Simulation summary

crystal	symmetry	system	functional	calculated min. direct gap [eV]
silver nitrate (AgNO<sub>3</sub>)	R3c	-1% uniaxial strain along [0001]	GGA-PBEsol	1.683